Calculated properties

With SCAN+rVV10, we obtain for Nb2TaLiO8 (Cm) a ΔE_mix vs. Cm LiNb3O8 and Cm LiTa3O8 of 6.896 meV per atom.